Computed values

r²SCAN on HSE06 geometries run on 4H-silicon carbide (space group No. 186), C vacancy paired with H at an interstitial site, 4H polytype, charge 0, spin 1/2, on the quasi-cubic site of C, about Cs symmetry, nucleus: Si with 1 H at 1.75 Å and 3 C at 1.87 to 1.90 Å, with the most spin (remark: the isotropic part lacks core polarization) finished: isotropic ²⁹Si hyperfine coupling a = -386 MHz, axial ²⁹Si hyperfine coupling b (A∥ = a + 2b) = -44.5 MHz